Simulation summary

With MACE-MPA-0 (machine-learned potential), we obtain for a neutral O interstitial in layered rocksalt NaInO2 ((0001) biaxial strain ε = +2.4% (indexed on the ordered crystal's axes), 28 atoms per cell, elemental reference states) a defect formation enthalpy ΔHf of 0.97 eV. With GGA-PBE, we obtain for a neutral Se-on-Te antisite in NbSeTe (P-6m2) (24-atom cell, from the pure elements) (remark: doubtful: it includes the strain energy of another functional's geometry) a defect formation enthalpy ΔHf of -0.87 eV.